DFT results

Calculations on C_Si-O_C in β-silicon carbide (3C polytype, charge +1, spin 1/2, about C3v symmetry, nucleus: C with 4 Si at 1.87 to 1.89 Å, 3.55 Å from the atom with the most spin, mean of 3 alike) with r2SCAN on HSE06 geometries yield a net spin on the atom (in its Voronoi cell) of 0.001 electrons.
With r2SCAN on HSE06 geometries, we obtain for Al_Hf-W_Hf in m-hafnia (charge -1, spin 1, about C1 symmetry, nucleus: Hf with 7 O at 2.02 to 2.32 Å, 3.35 Å from the atom with the most spin) a net spin on the atom (in its Voronoi cell) of 0.005 electrons.